First-principles data

Ba2LaAg3O7 (Pmmm) by DFT (PBEsol) -> formation energy -1.65 eV/atom
AlB₅N₆ (No. 187) by DFT-LDA (remark: doubtful: it includes the strain energy of another functional's geometry) -> formation energy -0.93 eV/atom
Ga₂Tl₂Se₃Te (No. 156) by PBE+D3(BJ) -> formation energy -0.24 eV/atom
GeScGaS4 (I-4m2) by PET-MAD-S 1.6 (machine-learned potential) -> formation energy -0.97 eV/atom